Relaxed structures from a DFT study of the step O-H* + MoO2Cl2 → O-MoO2Cl* + HCl on GaAs(110), with one OH on each top Ga and one H on each top As

They can include metastable forms, forms that only their symmetry keeps from distorting, and reference structures, such as a clean host or a free molecule. Many lattices were held, and may come from another functional. Learned potentials proposed many of the starting structures, and made any amorphous part.

A slab (30 As, 1 Cl, 30 Ga, 23 H, 1 Mo and 14 O atoms), relaxed in r2SCAN+rVV10 with the first 42 atoms held:
99
Lattice="11.9803 0 0 0 11.2952 0 0 0 25" pbc="T T F"
H 0.693 4.458 4.755
H 4.682 4.457 4.753
H 8.671 4.458 4.75
H 0.688 10.106 4.752
H 4.677 10.106 4.75
H 8.676 10.107 4.751
O 3.862 4.509 5.254
O 7.853 4.507 5.255
O 11.853 4.505 5.257
O 3.858 10.156 5.254
O 7.857 10.155 5.255
O 11.848 10.156 5.254
H 2.028 2.266 5.614
H 6.022 2.264 5.613
H 10.014 2.266 5.614
H 2.027 7.912 5.613
H 6.022 7.912 5.613
H 10.016 7.911 5.613
Ga 0.007 5.608 6.692
Ga 4 5.609 6.69
Ga 7.993 5.608 6.69
Ga 0.006 11.257 6.69
Ga 3.999 11.257 6.69
Ga 7.994 11.256 6.69
As 2.003 1.36 6.815
As 5.998 1.359 6.814
As 9.991 1.36 6.816
As 2.004 7.007 6.815
As 5.997 7.007 6.815
As 9.991 7.006 6.815
As 0 4.254 8.742
As 3.993 4.253 8.738
As 7.986 4.253 8.738
As -0.001 9.901 8.738
As 3.993 9.901 8.738
As 7.987 9.9 8.738
Ga 1.995 2.848 8.765
Ga 5.989 2.847 8.764
Ga 9.982 2.848 8.765
Ga 1.995 8.494 8.765
Ga 5.989 8.495 8.764
Ga 9.983 8.494 8.764
Ga 3.992 0.01 10.732
Ga 7.989 0.002 10.75
Ga 11.976 0.008 10.74
As 9.984 1.42 10.738
Ga 7.979 5.655 10.731
Ga 11.979 5.661 10.738
As 1.997 7.07 10.745
As 5.983 7.064 10.744
As 9.978 7.069 10.748
As 1.995 1.424 10.752
As 5.988 1.419 10.753
Ga 3.989 5.638 10.77
Ga 1.976 2.865 12.733
Ga 9.996 2.874 12.696
As 7.977 4.228 12.707
As 11.978 4.288 12.744
Ga 1.958 8.525 12.706
Ga 6.011 8.473 12.738
Ga 9.974 8.483 12.746
As 3.997 9.874 12.718
Ga 5.982 2.824 12.759
As 3.988 4.255 12.807
As 7.987 9.907 12.766
As 11.952 9.927 12.752
Ga 3.954 0.031 14.66
As 6.013 1.324 14.737
As 1.939 1.367 14.685
As 9.983 1.44 14.654
As 6.031 6.959 14.671
As 9.985 6.983 14.691
As 1.988 7.08 14.658
Ga 8.022 5.533 14.752
Ga 0.035 5.634 14.804
Ga 3.963 5.654 14.848
Ga 8.065 11.253 14.83
Ga 11.907 11.258 14.825
H 1.91 7.998 15.847
H 2.057 2.261 15.891
H 5.936 2.257 15.919
H 9.976 2.352 15.852
H 6.163 7.868 15.865
H 9.922 7.899 15.886
O 7.996 4.288 16.079
O 0.073 4.496 16.22
O 3.758 4.502 16.243
O 11.825 10.131 16.24
O 3.764 10.193 16.159
O 8.46 10.167 16.228
H 0.956 4.472 16.608
H 10.923 10.119 16.59
H 7.71 9.968 16.81
H 8.391 4.598 16.901
H 3.961 4.947 17.075
O 4.025 7.697 17.508
Mo 4.366 9.36 17.634
O 6.059 9.555 17.714
Cl 3.4 10.227 19.485

A slab (30 As, 1 Cl, 30 Ga, 23 H, 1 Mo and 14 O atoms), relaxed in rev-vdW-DF2 with the first 42 atoms held:
99
Lattice="11.9803 0 0 0 11.2952 0 0 0 25" pbc="T T F"
H 0.693 4.458 4.755
H 4.682 4.457 4.753
H 8.671 4.458 4.75
H 0.688 10.106 4.752
H 4.677 10.106 4.75
H 8.676 10.107 4.751
O 3.862 4.509 5.254
O 7.853 4.507 5.255
O 11.853 4.505 5.257
O 3.858 10.156 5.254
O 7.857 10.155 5.255
O 11.848 10.156 5.254
H 2.028 2.266 5.614
H 6.022 2.264 5.613
H 10.014 2.266 5.614
H 2.027 7.912 5.613
H 6.022 7.912 5.613
H 10.016 7.911 5.613
Ga 0.007 5.608 6.692
Ga 4 5.609 6.69
Ga 7.993 5.608 6.69
Ga 0.006 11.257 6.69
Ga 3.999 11.257 6.69
Ga 7.994 11.256 6.69
As 2.003 1.36 6.815
As 5.998 1.359 6.814
As 9.991 1.36 6.816
As 2.004 7.007 6.815
As 5.997 7.007 6.815
As 9.991 7.006 6.815
As 0 4.254 8.742
As 3.993 4.253 8.738
As 7.986 4.253 8.738
As -0.001 9.901 8.738
As 3.993 9.901 8.738
As 7.987 9.9 8.738
Ga 1.995 2.848 8.765
Ga 5.989 2.847 8.764
Ga 9.982 2.848 8.765
Ga 1.995 8.494 8.765
Ga 5.989 8.495 8.764
Ga 9.983 8.494 8.764
Ga 3.994 0 10.769
As 1.995 1.43 10.783
As 5.988 1.425 10.785
As 9.981 1.419 10.762
Ga 3.994 5.623 10.804
Ga 7.979 5.648 10.768
Ga 11.976 5.653 10.771
As 2 7.07 10.771
As 5.983 7.073 10.776
As 9.977 7.082 10.783
Ga 7.983 11.28 10.79
Ga 11.977 11.291 10.775
Ga 5.983 2.809 12.826
Ga 1.976 2.854 12.795
Ga 9.999 2.852 12.753
As 7.981 4.232 12.778
As 11.975 4.294 12.815
Ga 1.96 8.503 12.767
Ga 6.019 8.464 12.806
Ga 9.982 8.482 12.815
As 3.999 9.872 12.787
As 11.963 9.939 12.829
As 3.99 4.258 12.878
As 7.991 9.923 12.856
Ga 3.956 0.011 14.771
As 6.014 1.326 14.842
As 1.942 1.368 14.783
As 9.989 1.44 14.758
As 6.031 6.951 14.767
As 9.989 6.981 14.791
As 1.985 7.071 14.756
Ga 8.027 5.513 14.868
Ga 0.034 5.605 14.929
Ga 3.961 5.63 14.964
Ga 8.065 11.246 14.973
Ga 11.914 11.243 14.954
H 9.993 2.394 15.949
H 1.906 8.026 15.944
H 2.079 2.291 15.992
H 5.92 2.292 16.024
H 6.156 7.894 15.962
H 9.915 7.919 15.994
O 7.981 4.233 16.182
O 0.057 4.43 16.333
O 3.738 4.44 16.347
O 3.764 10.145 16.271
O 8.463 10.122 16.358
O 11.847 10.074 16.353
H 0.948 4.407 16.733
H 10.941 10.07 16.725
H 8.374 4.537 17.02
H 7.711 9.955 16.966
H 3.971 4.866 17.193
O 4.028 7.684 17.709
Mo 4.356 9.364 17.791
O 6.057 9.581 17.891
Cl 3.345 10.281 19.601

A slab (30 As, 1 Cl, 30 Ga, 23 H, 1 Mo and 14 O atoms), relaxed in PBEsol with the first 42 atoms held:
99
Lattice="11.9803 0 0 0 11.2952 0 0 0 25" pbc="T T F"
H 0.693 4.458 4.755
H 4.682 4.457 4.753
H 8.671 4.458 4.75
H 0.688 10.106 4.752
H 4.677 10.106 4.75
H 8.676 10.107 4.751
O 3.862 4.509 5.254
O 7.853 4.507 5.255
O 11.853 4.505 5.257
O 3.858 10.156 5.254
O 7.857 10.155 5.255
O 11.848 10.156 5.254
H 2.028 2.266 5.614
H 6.022 2.264 5.613
H 10.014 2.266 5.614
H 2.027 7.912 5.613
H 6.022 7.912 5.613
H 10.016 7.911 5.613
Ga 0.007 5.608 6.692
Ga 4 5.609 6.69
Ga 7.993 5.608 6.69
Ga 0.006 11.257 6.69
Ga 3.999 11.257 6.69
Ga 7.994 11.256 6.69
As 2.003 1.36 6.815
As 5.998 1.359 6.814
As 9.991 1.36 6.816
As 2.004 7.007 6.815
As 5.997 7.007 6.815
As 9.991 7.006 6.815
As 0 4.254 8.742
As 3.993 4.253 8.738
As 7.986 4.253 8.738
As -0.001 9.901 8.738
As 3.993 9.901 8.738
As 7.987 9.9 8.738
Ga 1.995 2.848 8.765
Ga 5.989 2.847 8.764
Ga 9.982 2.848 8.765
Ga 1.995 8.494 8.765
Ga 5.989 8.495 8.764
Ga 9.983 8.494 8.764
Ga 4.001 0.011 10.742
Ga 11.969 0.008 10.741
As 9.976 1.414 10.73
Ga 0.001 5.662 10.74
Ga 7.973 5.661 10.735
As 2.001 7.07 10.742
As 1.994 1.417 10.752
As 5.995 1.416 10.753
Ga 3.987 5.624 10.783
As 5.974 7.065 10.75
As 9.979 7.068 10.751
Ga 7.986 11.276 10.769
Ga 1.959 2.835 12.747
Ga 9.995 2.887 12.667
As 7.973 4.234 12.713
Ga 1.963 8.561 12.675
As 4.011 9.889 12.745
Ga 5.985 2.814 12.761
As 3.977 4.229 12.824
As 0.001 4.293 12.752
Ga 6.01 8.459 12.76
Ga 9.997 8.459 12.766
As 7.998 9.884 12.796
As 11.947 9.943 12.764
As 9.973 1.472 14.628
As 1.991 7.119 14.605
Ga 3.948 0.037 14.71
As 1.91 1.341 14.714
As 6.022 1.316 14.737
As 6.021 6.921 14.683
As 10.013 6.945 14.719
Ga 8.029 5.515 14.778
Ga 0.091 5.617 14.841
Ga 3.921 5.654 14.842
Ga 8.084 11.262 14.845
Ga 11.859 11.252 14.865
H 9.923 2.4 15.833
H 1.965 8.019 15.833
H 2.008 2.276 15.913
H 5.982 2.275 15.922
H 6.13 7.839 15.896
H 9.954 7.897 15.907
O 7.99 4.254 16.091
O 0.4 4.502 16.231
O 3.529 4.607 16.292
O 11.601 10.138 16.26
O 3.819 10.247 16.256
O 8.551 10.241 16.272
H 1.369 4.523 16.412
H 10.644 10.169 16.496
H 7.789 9.952 16.826
H 8.203 4.616 16.969
H 3.732 5.106 17.105
O 4.041 7.723 17.557
O 6.197 9.458 17.62
Mo 4.487 9.365 17.671
Cl 3.729 10.24 19.601
